Calculated properties

With PBEsol+DMFT at 600 K, we obtain for monoclinic LaMnO3 (P2_1/c) (double counting: following, kelvin: 600) a share of the density of states projected onto magnetic ions at the poorer edge of that gap of 69 %. With PBEsol+DMFT at 600 K, we obtain for Cs2MnCl5 (P4/mmm) (double counting: following, kelvin: 600) a share of the density of states projected onto magnetic ions at the poorer edge of that gap of 44 %. With PBEsol+DMFT at 600 K, we obtain for FeVO3 (R3c) (double counting: following, kelvin: 600) a share of the density of states projected onto magnetic ions at the poorer edge of that gap of 70 %. Calculations on K2NiIO6 (P1) (double counting: following, kelvin: 600) with PBEsol+DMFT at 600 K yield a share of the density of states projected onto magnetic ions at the poorer edge of that gap of 46 %. Calculations on KDy2NiO5 (Pnma) (double counting: following, kelvin: 600) with PBEsol+DMFT at 600 K (remark: 4f levels left out) yield a share of the density of states projected onto magnetic ions at the poorer edge of that gap of 40 %. Calculations on orthorhombic ordered K0.5Li0.5NiO2 (Cmcm) with PBEsol+DMFT at 600 K yield a share of the density of states projected onto magnetic ions at the poorer edge of that gap of 0.0 %. Calculations on orthorhombic MnSe2 (Pnnm) (double counting: following, kelvin: 600) with PBEsol+DMFT at 600 K yield a share of the density of states projected onto magnetic ions at the poorer edge of that gap of 10 %. Calculations on Mn4O7 (P-1) (double counting: following, kelvin: 600) with PBEsol+DMFT at 600 K yield a share of the density of states projected onto magnetic ions at the poorer edge of that gap of 38 %.